Calculated properties

crystal, case, functional, remark, reacting Mo–O bond distance at the saddle point [Å], reacting Mo–C bond distance at the saddle point [Å]
a-SiO2 with a surface OH coverage of 4.1 per nm², "reaction Mo(CO)6 → Mo(CO)5* + CO at a full inhibitor layer of trimethoxy(phenyl)silane (bound by SiPh(OMe)3 + H* → SiC8H11O2* + CH4O; 2.1 per nm²), less one molecule per cell,, 1.45 nm² surface unit cell", r2SCAN+rVV10, one patch of a glass that a learned potential made; the reference layer relaxed to a lower form; the slab has a lower form, 2.70, 2.76